Simulation summary

Compound & Symmetry & Case & Theory & Remark & Result \\
\hline
reaction Ru(acac)2(CO)2(g) + 1/9 (CH3)3CNH2(g) → Ru(s) + Hacac(g) + 16/9 CH3CCH(g) + 2 CO2(g) + 1/9 HCN(g) & - & Hacac: acetylacetone (enol), acac: acetylacetonate & optB88-vdW//rev-vdW-DF2 & this method missed its lab check, putting depositions too far uphill & ΔE_elec of reaction 3.72 eV; reaction free energy ΔG(T = 200 °C, p_i = 1 bar for each gas) 0.60 eV; reaction free energy ΔG(T = 300 °C, p_i = 1 bar for each gas) 0.01 eV; reaction free energy ΔG(T = 400 °C, p_i = 1 bar for each gas) -0.57 eV \\
amorphous InGaZnO4 of low density (5.53 g/cm³) & - & H atom (neighbours In at 1.97 Å (which has 4 O), In at 1.98 Å (5 O), In at 2.40 Å (4 O); nearest O at 2.43 and 2.50 Å) at an O vacancy holding one H (charge 0; as H on metal; the missing O was bonded to 3 In and 1 Zn; nearest metals In at 1.8 Å, Zn at 2.2 Å, In at 2.5 Å, In at 2.7 Å and In at 2.8 Å) & DFT-r2SCAN & a learned potential made the glass; it may ionize in a larger cell; this form is never the stable one in HSE06 & atomic s spin population ρ_s in the PAW sphere 0.018 electrons \\
monoclinic HfO2(-111) hydroxylated to 2.3 bridged and 2.3 terminal OH groups/nm² & - & Hf atom (in C9H17HfN2; bonded to 2 N and 5 C, and to 2 O of the surface) of the adsorbed product of the step O-H* + HfCp(NMe2)3 → O-Hf(C5H5)(NMe2)2* + HNMe2, adsorbed at an areal density of 0.76/nm² & r2SCAN ΔSCF on r2SCAN+rVV10 geometries & its lab check passed, but had no case like this; its calibration, in a metal, may not carry over; the product may have lower forms; less sure for a transition metal in a compound & Hf 4f7/2 core ionization energy (relative to the vacuum level of the surface with no adsorbate, calibrated using one experimental peak) 21.05 eV \\
α-alumina & R-3c & pair made of H in an interstitial position and Al-site Mg, charge +1, spin 1/2, about C1 symmetry, nucleus: O with 3 Al at 1.88 to 1.99 Å, with the most spin & DFT-HSE06 & this charge is never the stable one & isotropic ¹⁷O hyperfine constant A_iso -53.3 MHz; ¹⁷O dipolar hyperfine coupling T (A∥ = a_iso + 2T) -122 MHz; ¹⁷O quadrupolar coupling constant C_Q -12.6 MHz; EFG asymmetry (V_xx − V_yy)/V_zz 0.21; integrated spin magnetization in the atom's Voronoi volume 0.784 electrons; s contribution to the site's PAW-sphere spin magnetisation 0.012 electrons \\
Si(111) with each topmost Si atom capped by a single H & - & band of the symmetric C-H stretch of CH3 bonded to N (3 modes per cell) at the reacting site after the step Si-H* + Hf(NEtMe)4 → Si-Hf(NEtMe)3* + HNEtMe, 1.2 nm² surface cell & rev-vdW-DF2 & not checked against measurements; the product may have lower forms & infrared band strength per cell for out-of-plane polarisation 3.1 km/mol \\
wurtzite gallium nitride & - & Pt in an interstitial position, charge 0, atom: N with 3 Ga at 1.87 to 1.96 Å and 1 Pt at 2.05 Å, 2.0 Å from the defect & r2SCAN ΔSCF & such values missed their lab check & N 1s XPS chemical shift relative to the defect-free host -0.64 eV; initial-state term of ΔE_B(N 1s) (defective minus perfect crystal) -0.44 eV; final-state contribution to the N 1s core-level shift relative to the perfect crystal -0.20 eV \\
NiAl(110) slab with one Ru atom substituted at the Al site 2.1 Å below its Al/Ni-terminated surface & - & - & RPBE on rescaled rev-vdW-DF2 geometries & the same calculation in rev-vdW-DF2 missed its lab check on pure metals & substitutional energy of Ru at the Al site (μ_Ru and μ_Al from the pure solids) 1.79 eV; segregation energy E_seg with respect to the same type of site at a depth of 4.2 Å (negative if this site is favoured) -0.17 eV \\
α-quartz SiO2 & P3221 & H on O's site & G₀W₀@r2SCAN + r2SCAN relaxation energies & the host's gap may be too narrow; the carriers probably lie mostly on the host's atoms; not converged with the cell's size; not checked against measurements & donor level (+/0) above E_v 6.11 eV; acceptor level (0/-) above E_v 6.29 eV \\
surface reaction SiH3N(CH3)2(a) → N(CH3)2(a) + SiH3(a) on Si-terminated MnP-structured RhSi(011) (axes b < a < c) & - & - & rev-vdW-DF2 & not checked against measurements & Δ_rE for separately adsorbed species -0.21 eV \\
amorphous Si3N4 with 4.3 NH2 and 4.3 NH per nm² & - & reaction C4H11N* → C4H8 + H2N* + H* at a full inhibitor layer of butylamine (bound by BuNH2 → C4H11N*; 1.7 per nm²), 1.16 nm² cell & transition-state theory on HSE06-D3(BJ)//r2SCAN+rVV10 & r2SCAN+rVV10 missed its lab check on layers' densities and losses; its edge-sharing tetrahedra may be unusually reactive; one patch of a glass that a learned potential made; other bonds change too; the slab has a lower form & log k_b (base 10, backward reaction, s⁻¹) at 250 °C -6.7; Arrhenius activation energy of the gaseous product's desorption step, 250 °C 0.43 eV; log10 of the desorption rate constant of the gaseous product in s⁻¹ at 250 °C 12.0 \\
polar orthorhombic (Pca21) ZrO2 with Gd on 6.25% of the cation sites and compensating vacancies on 1.56% of the O sites & - & (111) film at 0% biaxial strain, one quasi-random Zr30Gd2O63 cell, uniform polarization reversal with the polar and spacer layers swapping roles & r2SCAN+rVV10 & - & mean anion travel with respect to the cation sublattice 0.525 Å; anion effective charge Z_eff averaged over its displacement -1.99 e \\
clean (111) surface of bixbyite In2O3 & - & reaction In(dmae)* + Hdmae(g) → In(dmae)2* + H* (on O) (dmae = 2-dimethylaminoethoxide) at a top In atom (originally bonded to 5 O), 1.78 nm² supercell & rev-vdW-DF2//r2SCAN+rVV10 & not checked against measurements; a state may be metastable & reaction energy ΔE for taking up the ligand -0.73 eV \\
unmodified copper (111) & - & ordered monolayer of the alcohol C18H38O (R-OH → RO* + ½ H2, R = octadecyl), 5.21 molecules per square nanometre, with 2 in the computational cell & optB88-vdW on rev-vdW-DF2 geometries & not checked against measurements; noisy by about 0.05 eV & Φ_bare 5.11 eV \\
tetragonal (P42/nmc) ZrO2 with N on 6.25% of the anion sites and compensating vacancies on 3.12% of the O sites & - & stress-free, Zr32O58N4 cell & DFT-PBEsol & not checked against measurements & ε_∞ (mean) 5.84 \\
a-InGaZnO (In:Ga:Zn = 1:3:2) & - & Zn atom (bonded to 4 O; to 5 O without the defect; 2.65 Å from the defect) at interstitial H (charge +1; as a hydroxyl; nearest metals Zn at 2.4 Å, Zn at 2.5 Å, Ga at 2.6 Å, Zn at 2.7 Å and In at 2.7 Å) & DFT-r2SCAN & such values missed their lab check; a learned potential made the glass; the sign means little, as η is near 1 & C_Q (e²qQ/h) of ⁶⁷Zn 21.8 MHz; electric-field-gradient (EFG) asymmetry η 0.92 \\
gas-phase reaction WBr3 → WBr2 + Br & - & - & ωB97M-V//PBE0-D3(BJ) & a ground state's spin is unsure & bond dissociation enthalpy at 298 K 354.2 kJ/mol; reaction Gibbs energy, Δ_rG, at T = 298 K and p = 1 bar 313 kJ/mol; reaction Gibbs energy, Δ_rG, at T = 500 K and p = 1 bar 284 kJ/mol; reaction Gibbs energy, Δ_rG, at T = 700 K and p = 1 bar 254 kJ/mol \\